Simulation summary

## corundum (Al2O3), zinc at the aluminum position paired with hydrogen in an interstitial position, in its lowest form at each charge
r2SCAN meta-GGA results
remark: not checked against measurements
P_min (q = 0), lowest principal value of the elastic dipole tensor Pij (P > 0 for expansion): 6.9 eV
middle principal value of the elastic dipole tensor Pij at q = 0 (positive = expands the crystal): 12.6 eV
largest eigenvalue of the defect force-dipole tensor at charge 0 (positive when the defect expands the lattice): 15.4 eV

## zinc-blende InP (F-43m, No. 216), beryllium at the indium position paired with tin at the indium position, in its lowest form at each charge
r2SCAN meta-GGA results
P_min (q = 0), lowest principal value of the elastic dipole tensor Pij (P > 0 for expansion): -10.7 eV
middle principal value of the elastic dipole tensor Pij at q = 0 (positive = expands the crystal): -10.6 eV
largest eigenvalue of the defect force-dipole tensor at charge 0 (positive when the defect expands the lattice): -10.2 eV

## wurtzite AlN (P63mc), C on N's site next to Ca on Al's site, in its lowest form at each charge
DD-r2SCAN results
remark: not checked against measurements
lowest principal value of the defect elastic dipole, q = -1, Fermi energy at the valence-band maximum (expansion positive): 9.3 eV
middle eigenvalue of the elastic dipole tensor, charge state -1, EF at the valence band maximum (positive for lattice expansion): 29.4 eV
largest principal value of the elastic dipole tensor in charge state -1 with the Fermi level at the VBM (positive for lattice expansion): 29.4 eV

## hexagonal La2O3, aluminum at the lanthanum position paired with nitrogen at the oxygen position, in its lowest form at each charge
DD-r2SCAN results
remark: not checked against measurements
lowest principal value of the defect elastic dipole, q = -1, Fermi energy at the valence-band maximum (expansion positive): -7.4 eV
middle eigenvalue of the elastic dipole tensor, charge state -1, EF at the valence band maximum (positive for lattice expansion): -7.1 eV
largest principal value of the elastic dipole tensor in charge state -1 with the Fermi level at the VBM (positive for lattice expansion): 1.4 eV

## ferroelectric orthorhombic HfO2, fluorine at the oxygen position paired with yttrium at the hafnium position, in its lowest form at each charge
DD-r2SCAN results
remark: not checked against measurements
P_min (q = 0), lowest principal value of the elastic dipole tensor Pij (P > 0 for expansion): 6.8 eV
middle principal value of the elastic dipole tensor Pij at q = 0 (positive = expands the crystal): 9.0 eV
largest eigenvalue of the defect force-dipole tensor at charge 0 (positive when the defect expands the lattice): 13.2 eV

## alpha-quartz SiO2 (P3221), C on O's site next to Hf on Si's site, in its lowest form at each charge
HSE06 hybrid DFT results
remark: the pair may not be bound; the supercell may bias an open shell's anisotropy; not checked against measurements
P_min (q = 0), lowest principal value of the elastic dipole tensor Pij (P > 0 for expansion): -0.2 eV
middle principal value of the elastic dipole tensor Pij at q = 0 (positive = expands the crystal): 6.0 eV
largest eigenvalue of the defect force-dipole tensor at charge 0 (positive when the defect expands the lattice): 13.9 eV

## hexagonal GaN, cadmium at the gallium position paired with magnesium at the gallium position, in its lowest form at each charge
HSE06 hybrid DFT results
remark: the pair may not be bound; not checked against measurements
lowest principal value of the defect elastic dipole, q = -2, Fermi energy at the valence-band maximum (expansion positive): 14.1 eV
middle eigenvalue of the elastic dipole tensor, charge state -2, EF at the valence band maximum (positive for lattice expansion): 14.3 eV
largest principal value of the elastic dipole tensor in charge state -2 with the Fermi level at the VBM (positive for lattice expansion): 16.8 eV

## monoclinic ZrO2 (P21/c), Ca on Zr's site next to F on O's site, in its lowest form at each charge
HSE06 hybrid DFT results
remark: not checked against measurements
lowest principal value of the defect elastic dipole, q = -1, Fermi energy at the valence-band maximum (expansion positive): 5.6 eV
middle eigenvalue of the elastic dipole tensor, charge state -1, EF at the valence band maximum (positive for lattice expansion): 7.6 eV
largest principal value of the elastic dipole tensor in charge state -1 with the Fermi level at the VBM (positive for lattice expansion): 14.0 eV

## cubic Y2O3 (Ia-3), interstitial Ni, in the lowest form on its migration path
r2SCAN meta-GGA results
remark: not checked against measurements
P_min (q = 0), lowest principal value of the elastic dipole tensor Pij (P > 0 for expansion): 7.9 eV
middle principal value of the elastic dipole tensor Pij at q = 0 (positive = expands the crystal): 10.5 eV
largest eigenvalue of the defect force-dipole tensor at charge 0 (positive when the defect expands the lattice): 12.1 eV

## rutile GeO2, iron at the germanium position, in its lowest form at each charge
DD-r2SCAN results
remark: the supercell may bias an open shell's anisotropy; not checked against measurements
lowest principal value of the defect elastic dipole, q = -1, Fermi energy at the valence-band maximum (expansion positive): 4.9 eV
middle eigenvalue of the elastic dipole tensor, charge state -1, EF at the valence band maximum (positive for lattice expansion): 10.5 eV
largest principal value of the elastic dipole tensor in charge state -1 with the Fermi level at the VBM (positive for lattice expansion): 11.1 eV

## HfZrO4 (Pc), C on O's site next to Y on Hf's site, an ordered alloy, in its lowest form at each charge
r2SCAN meta-GGA results
remark: the pair may not be bound; the supercell may bias an open shell's anisotropy; not checked against measurements
lowest principal value of the defect elastic dipole, q = -2, Fermi energy at the valence-band maximum (expansion positive): 13.1 eV
middle eigenvalue of the elastic dipole tensor, charge state -2, EF at the valence band maximum (positive for lattice expansion): 19.8 eV
largest principal value of the elastic dipole tensor in charge state -2 with the Fermi level at the VBM (positive for lattice expansion): 23.5 eV

## wurtzite ZnO, sodium at the zinc position paired with sulfur at the oxygen position, in its lowest form at each charge
DD-r2SCAN results
remark: not checked against measurements
lowest principal value of the defect elastic dipole, q = +1, Fermi energy at the valence-band maximum (expansion positive): 11.4 eV
middle eigenvalue of the elastic dipole tensor, charge state +1, EF at the valence band maximum (positive for lattice expansion): 18.7 eV
largest principal value of the elastic dipole tensor in charge state +1 with the Fermi level at the VBM (positive for lattice expansion): 21.5 eV

## diamond-cubic Ge (Fd-3m), Ga on Ge's site next to Sb on Ge's site, in its lowest form at each charge
HSE06 hybrid DFT results
P_min (q = 0), lowest principal value of the elastic dipole tensor Pij (P > 0 for expansion): 5.1 eV
middle principal value of the elastic dipole tensor Pij at q = 0 (positive = expands the crystal): 5.4 eV
largest eigenvalue of the defect force-dipole tensor at charge 0 (positive when the defect expands the lattice): 5.4 eV

## beta-Si3N4, aluminum at the silicon position paired with aluminum at the silicon position, in its lowest form at each charge
HSE06 hybrid DFT results
remark: not checked against measurements
P_min (q = 0), lowest principal value of the elastic dipole tensor Pij (P > 0 for expansion): 0.0 eV
middle principal value of the elastic dipole tensor Pij at q = 0 (positive = expands the crystal): 13.7 eV
largest eigenvalue of the defect force-dipole tensor at charge 0 (positive when the defect expands the lattice): 17.4 eV

## diamond cubic Si (Fd-3m), N on Si's site next to Pt on Si's site, in its lowest form at each charge
r2SCAN meta-GGA results
lowest principal value of the defect elastic dipole, q = +1, Fermi energy at the valence-band maximum (expansion positive): -23.7 eV
middle eigenvalue of the elastic dipole tensor, charge state +1, EF at the valence band maximum (positive for lattice expansion): -23.7 eV
largest principal value of the elastic dipole tensor in charge state +1 with the Fermi level at the VBM (positive for lattice expansion): -1.5 eV

## rhombohedral LaAlO3, hafnium at the aluminum position paired with a vacant oxygen site, in its lowest form at each charge
r2SCAN meta-GGA results
remark: rough, as the host's stress is far from linear; the supercell may bias an open shell's anisotropy; not checked against measurements
lowest principal value of the defect elastic dipole, q = -1, Fermi energy at the valence-band maximum (expansion positive): 13.0 eV
middle eigenvalue of the elastic dipole tensor, charge state -1, EF at the valence band maximum (positive for lattice expansion): 16.9 eV
largest principal value of the elastic dipole tensor in charge state -1 with the Fermi level at the VBM (positive for lattice expansion): 19.1 eV